DFT results

As4CsLaRh4 (#123) by r2SCAN+rVV10 → volumetric mass density 7.68 g cm⁻³, energy relative to the most stable decomposition products 60 meV per atom, crystal binding energy relative to isolated atoms 4.89 eV/atom, DOS at E_F 0.45 per eV per atom
Ga2Ni4O17Sr6 (#2) by r2SCAN+U → volumetric mass density 5.54 g cm⁻³, energy relative to the most stable decomposition products 40 meV per atom
cubic Laves phase Au2Na by r2SCAN meta-GGA → volumetric mass density 11.46 g cm⁻³, energy relative to the most stable decomposition products -60 meV per atom, crystal binding energy relative to isolated atoms 3.03 eV/atom, DOS at E_F 0.25 per eV per atom
F6IrLi3 (#146) by r2SCAN meta-GGA → volumetric mass density 5.36 g cm⁻³, energy relative to the most stable decomposition products 37 meV per atom, crystal binding energy relative to isolated atoms 4.25 eV/atom
Cu3LiSe4Ti (#215) by r2SCAN meta-GGA → volumetric mass density 5.01 g cm⁻³, energy relative to the most stable decomposition products -43 meV per atom, crystal binding energy relative to isolated atoms 3.94 eV/atom
Ba2Pt (#166) by DFT (PBE) → volumetric mass density 5.68 g cm⁻³, crystal binding energy relative to isolated atoms 3.77 eV/atom, DOS at E_F 0.47 per eV per atom
CsSiN2H (Pca21) by r2SCAN+rVV10 → volumetric mass density 4.38 g cm⁻³, crystal binding energy relative to isolated atoms 4.31 eV/atom
GdLa3O6 (#156) by r2SCAN meta-GGA → volumetric mass density 7.01 g cm⁻³, energy relative to the most stable decomposition products 21 meV per atom, crystal binding energy relative to isolated atoms 6.96 eV/atom
InMo2Ta7 (#63) by r2SCAN+rVV10 → volumetric mass density 14.55 g cm⁻³, crystal binding energy relative to isolated atoms 7.36 eV/atom, DOS at E_F 0.82 per eV per atom
Al8HMoRe7Si8 (#6), no spin by r2SCAN meta-GGA → volumetric mass density 9.32 g cm⁻³, crystal binding energy relative to isolated atoms 5.52 eV/atom
Pd5Rb (#191) by DFT (PBE) → volumetric mass density 8.65 g cm⁻³, energy relative to the most stable decomposition products 113 meV per atom, crystal binding energy relative to isolated atoms 3.11 eV/atom, DOS at E_F 1.02 per eV per atom
Ag4Hg3O14Y6 (#176) by r2SCAN meta-GGA → volumetric mass density 6.33 g cm⁻³, energy relative to the most stable decomposition products 33 meV per atom, crystal binding energy relative to isolated atoms 5.12 eV/atom
inverse perovskite Ba3OPb by r2SCAN meta-GGA → volumetric mass density 6.38 g cm⁻³, energy relative to the most stable decomposition products -55 meV per atom, crystal binding energy relative to isolated atoms 3.96 eV/atom, DOS at E_F 0.02 per eV per atom
B2 BePd by r2SCAN meta-GGA → volumetric mass density 8.62 g cm⁻³, energy relative to the most stable decomposition products -42 meV per atom, crystal binding energy relative to isolated atoms 4.53 eV/atom, DOS at E_F 0.46 per eV per atom; vs lab value: density 8.54 g/cm³ (X-ray density)
GdPt2Sn (#194) by r2SCAN meta-GGA → volumetric mass density 13.50 g cm⁻³, energy relative to the most stable decomposition products -25 meV per atom, crystal binding energy relative to isolated atoms 5.69 eV/atom, DOS at E_F 0.45 per eV per atom
CaSc2Si2Th (#11) by r2SCAN meta-GGA → volumetric mass density 4.83 g cm⁻³, energy relative to the most stable decomposition products 65 meV per atom, crystal binding energy relative to isolated atoms 4.83 eV/atom, DOS at E_F 0.60 per eV per atom